compound & symmetry & system & functional & remark & result \\
\hline
rhenium–thallium neutral-atom pair in isolation & - & energies in the center-of-mass system, classical scattering by the repulsive branch of the lowest state identified & scalar-relativistic PBE0 & not checked against measurements & momentum-transfer cross section (at 100 eV) 5.95 Å²; momentum-transfer cross section (at 300 eV) 3.88 Å²; momentum-transfer cross section (at 1000 eV) 2.29 Å²; momentum-transfer cross section (at 3000 eV) 1.34 Å² \\
diamond-cubic germanium & - & complex of substitutional In and substitutional N (In_Ge–N_Ge), overall spin moment 0 μB when the defect charge is 0, 1 μB when it is -1 & HISS & depends on the cell's size; from an extrapolated curve; such barriers missed their lab check, and real ones can be far lower & classical capture barrier from the configuration-coordinate curves (electron capture at charge 0) 0.09 eV \\
a-SiBCN (8 at.% H, Si28B24N54C8H10 supercell) & - & reaction Si-C + CH3OH → Si-OCH3 + H-C of one molecule with one Si-C bond, site-averaged over 3 representative bonds & PBE0-D3(BJ) on r2SCAN+rVV10 geometries & barely checked against measurements; the glass is a bond-switching model; this glass's gap and easiest reactions may be those of defects; probably about 0.2 eV too low, to judge by coupled cluster on molecules; many such bonds gave no path; at some sites the attacked bond doesn't fully break & transition-state energy (relative to the free gas and the empty glass) 3.66 eV \\
In-Zn-O in the amorphous phase (In:Zn at. ratio 2:1) & - & O atom (neighbours Zn at 1.96 Å (which has 4 O), In at 2.04 Å (5 O), In at 2.13 Å (6 O)), quenched structure 6, no defects, broadening of 1 eV, energy axis shifted so the ZnO peak matches experiment & LAK with a full core hole on r2SCAN geometries & not checked against measurements; a learned potential made the glass & peak cross-section of the O K-edge absorption (1st of 3 peaks) 0.91 Mb; peak cross-section of the O K-edge absorption (2nd of 3 peaks) 0.94 Mb; peak cross-section of the O K-edge absorption (3rd of 3 peaks) 0.40 Mb \\
monoclinic hafnia & - & As incorporated on the Hf sublattice (As_Hf), in the q = +1 charge state & PBEsol (partly with r2SCAN force constants) + T-matrix & not checked against measurements; the defect's scattering is probably a little low; a charged defect's resonance can depend on the cell's size; the host's anharmonic force constants fit less well than usual & lowest resonant phonon-scattering frequency (sharp or broad, from the scattering phase shifts) 4.3 THz \\
In-Ga-O in the amorphous phase (In:Ga at. ratio 1:5) & - & Ga atom (bonded to 4 O at 1.82 to 1.88 Å) (the higher in coupling of 2 such), quenched, defect-free, sample ID 5 & r2SCAN & such values missed their lab check; a learned potential made the glass & quadrupole coupling C_Q of ⁷¹Ga 15.4 MHz; field-gradient asymmetry η 0.72 \\
antipolar orthorhombic (Pbca) Hf0.5Zr0.5O2 with Sc on 6.25% of the cation sites and Cl on 3.12% of the anion sites & - & stress-free, one quasi-random Hf15Zr15Sc2O62Cl2 cell & r2SCAN+rVV10 & - & volume per cation site 33.77 Å³ \\
AlN in the flat-layer P6_3/mmc-type hexagonal structure (planarity imposed), with Ca on 8.33% and Zr on 8.33% of cation sites & - & on a wurtzite-phase (0001) template at +1% epitaxial strain, single quasirandom Al40Ca4Zr4N48 supercell & PBEsol & not checked against measurements & lattice constant a 3.246 Å; lattice constant c 4.487 Å \\
cubic ordered Mg0.25Zn0.75Se & P-43m & P incorporated on the Zn sublattice (P_Zn), atomically ordered alloy & r2SCAN & - & unpaired electrons (charge +3) 0.0; unpaired electrons (charge +2) 1; unpaired electrons (charge +1) 0.0; unpaired electrons (charge 0) 1; unpaired electrons (charge -1) 0.0; local moment on the P atom (charge +2, in its PAW sphere) 0.12 μB \\
In-Ga-O in the amorphous phase (In:Ga at. ratio 1:2) & - & In atom (bonded to 5 O; 3.16 Å from the defect) at interstitial H (charge -1; as H on metal; nearest metals Ga at 1.6 Å, Ga at 1.8 Å, Ga at 2.9 Å, Ga at 3.1 Å and In at 3.2 Å) & HSE06 on r2SCAN geometries & such values missed their lab check, which had only other elements; a learned potential made the glass; usually not the lowest form at this charge; includes a lasting rearrangement of the glass & quadrupole coupling C_Q of ¹¹⁵In -238 MHz \\
4H-silicon carbide & - & complex of B incorporated on the Si sublattice and a C-on-Si antisite defect (B_Si–C_Si), 4H polytype, charge 0, spin 1/2, on the quasi-cubic site of Si and the quasi-cubic site of Si, about C1 symmetry, nucleus: B with 3 C at 1.64 Å, part of the defect, 2.64 Å from the atom with the most spin & HSE06 & - & quadrupole coupling eQVzz/h of ¹¹B 4.09 MHz; field-gradient asymmetry η 0.02; net spin on the atom (in its Voronoi cell) 0.023 electrons; net p spin on the atom (in its PAW sphere) 0.001 electrons \\
gas-phase oxidative addition Pt(CH3)2(cod) + GeH4 → PtH(GeH3)(CH3)2(cod) & - & cod: 1,5-cyclooctadiene & transition-state theory with Eckart tunneling on PBE0-D3(BJ)//ωB97X-D3(BJ) & the same calculation in ωB97M-V missed its lab check on rates; may be far slower at low pressure & log10 of the rate constant in cm³ molecule⁻¹ s⁻¹ (100 °C, high-pressure limit) -22.6; log10 of the rate constant in cm³ molecule⁻¹ s⁻¹ (200 °C, high-pressure limit) -20.8; log10 of the rate constant in cm³ molecule⁻¹ s⁻¹ (300 °C, high-pressure limit) -19.7; log10 of the rate constant in cm³ molecule⁻¹ s⁻¹ (400 °C, high-pressure limit) -18.8 \\
Ga-Zn-O in the amorphous phase (Ga:Zn at. ratio 1:1) & - & Zn atom (bonded to 4 O; 3.38 Å from the defect) at an O vacancy holding two H (charge +2; as one H on metal and a hydroxyl; the missing O was bonded to 2 Ga and 1 Zn; nearest metals Ga at 1.8 Å, Zn at 2.2 Å, Ga at 2.9 Å, Zn at 3.1 Å and Ga at 3.2 Å) & LAK on r2SCAN geometries & such values missed their lab check; a learned potential made the glass & quadrupole coupling C_Q of ⁶⁷Zn -13.9 MHz \\
an extra Rh atom in amorphous LaAlO3 & - & Fermi level at mid-gap & r2SCAN & not checked against measurements; a learned potential made the glass & most stable charge state 1 e \\
hydroxylated bixbyite In2O3(111), with 3.4 bridging OH per nm² & - & reaction O-SnI3* + H2O → O-SnI2(OH)* + HI (co-reactant's ligand exchange; following O-H* + SnI4 → O-SnI3* + HI; the grafted Sn is bonded to one O and one OH of the surface), 1.78 nm² cell & HSE06-D3(BJ)//r2SCAN+rVV10 & r2SCAN+rVV10 missed its lab check on barriers; a higher saddle may lie on the way; a lower path may exist; the barrier may be largely the molecule's release from another site & activation barrier (from the adsorbed state) 1.63 eV; transition-state energy (relative to the separated reactants) 0.61 eV; reverse barrier (from the adsorbed products) 0.20 eV; overall barrier (largest rise from any state to a later one, desorption included) 1.99 eV \\
tetragonal tantalum nitride Ta4N5 & I4/m & interstitial In (In_i) & r2SCAN & not checked against measurements; it pushes an atom of Ta off its site & solution energy (against bulk In) 4.61 eV \\
amorphous indium gallium zinc oxide with an atomic ratio of In:Ga:Zn = 1:4:1 & - & O atom (bonded to 3 Ga; 2.85 Å from the defect) at interstitial H (charge +1; as a hydroxyl; nearest metals Ga at 2.5 Å, Ga at 2.6 Å, Ga at 2.6 Å, Ga at 3.1 Å and Ga at 3.2 Å) & r2SCAN & such values missed their lab check; a learned potential made the glass & quadrupole coupling C_Q of ¹⁷O 5.01 MHz; field-gradient asymmetry η 0.51 \\
reaction CH3C(O)OOH + Si(OH)3(SiH2F) → CH3COOH + Si(OH)3(OSiH2F) in aqueous solution & - & 1 M in pure H2O, no dissociation, no explicit solvent waters & ωB97M-V/C-PCM//B3LYP-D4 & checked against only a few measurements & Gibbs energy of reaction at 25 °C -585.5 kJ/mol \\
single Pd adatom on bare rutile TiO2(110) & - & adsorption only, no surface reaction & r2SCAN+rVV10 & this method missed its lab check; depends on the slab's thickness & binding energy against the free atom (positive if bound) 2.00 eV \\
bare a-Al2O3 & - & O atom (in C2H5O; bonded to C, and to Al of the surface; accepting an H bond from O) of reacted EtOH (split into C2H5O (on Al) and H (on O)), surface coverage 0.90 nm⁻² & PBEsol ΔSCF on r2SCAN+rVV10 geometries & not checked against measurements; one small patch, and a learned potential made the glass; other products may be lower & core-level O 1s binding-energy shift (relative to O bonded to H and C in gaseous EtOH) -1.65 eV \\
silicon (100)-(2×1) surface, dimer dangling bonds each saturated by one H & - & reaction Si-H* + Fe(iPr-amd)2 → Si-Fe(iPr-amd)* + HiPr-amd (ligand exchange on a hydrogen-ended surface; iPr-amd = N,N'-diisopropylacetamidinato), 1.18 nm² surface cell & r2SCAN+rVV10 & not checked against measurements & adsorption energy before reaction (negative if bound) -0.88 eV; reaction energy (from the separated reactants to the separated products) 0.45 eV; reaction energy (from the separated reactants to the separated products, at the best site found) 0.26 eV; reaction energy (from the separated reactants to the adsorbed products, before desorption) -1.07 eV; desorption energy of the gaseous product 1.52 eV \\
the reaction Si2H6* → 2 SiH3* on Mo(110) precovered with 7.1 F per nm² & - & 1.12 nm² cell & optB88-vdW//rev-vdW-DF2 & the same calculation in rev-vdW-DF2 missed its lab check on clean surfaces' barriers; the layer rearranges into a higher form than its reference, and a lower one may exist; an adsorbate has partly split; an adsorbed state may be short-lived; it may split as it lands; no saddle, and the path may rise further & energy of the proposed path's top above the adsorbed reactant 0.28 eV \\
restructured a-Si3N4 with NH2 and NH & - & one impact of a neutral 25 eV Cl atom, normal incidence, impact parameters 1.12 Å to N (4.2 Å deep) and 0.41 Å to Si (5.2 Å deep), slab at 0 K, depth measured from the topmost host atom, positive inward & r2SCAN molecular dynamics & one trajectory, not a mean; a learned potential made the glass & kinetic energy of the projectile (at 33 fs) 22.74 eV; kinetic energy of the projectile (at 39 fs) 16.65 eV; kinetic energy of the projectile (at 45.4 fs) 8.11 eV; kinetic energy of the projectile (at 83.6 fs) 0.86 eV; kinetic energy of the projectile (at 241.1 fs) 0.20 eV; kinetic energy of the projectile (at 362.5 fs) 0.07 eV \\
near-interface Ge dangling bond with two Si and one Ge back-bonds at SiO2 on strain-relaxed Si0.25Ge0.75(001) & - & 0.9 Å into the Si0.25Ge0.75 from interface 1, total charge 0, reaction: Ge• + H2O → Ge-OH + H & HISS & one path at one site in one model; the released atom ends up bonded, not free; the products have a lower arrangement; not checked against measurements & energy of the final state relative to the neutral dangling bond alone and H2O in the gas 0.67 eV \\